According to PBEsol, Ta4N5 in I4/m (+2% biaxial strain in the (110) plane) has a cell volume per atom of 11.3 Å3/atom.

At the PET-OMat-S (machine-learned potential) level, ScPd<sub>5</sub> in F-43m, cubic shows a bulk modulus of 141 GPa.